Computed values

crystal & symmetry & theory & ε$_{1}$ at 633 nm & imaginary part of the dielectric constant at a wavelength of 633 nm \\
\hline
SrAg$_{2}$AlSe$_{4}$ & I222 & r²SCAN+rVV10 & 4.5 & 2.0 \\
Mg$_{3}$Ga$_{3}$Sn & P6$_{3}$/m & DFT-r2SCAN & -39 & 32 \\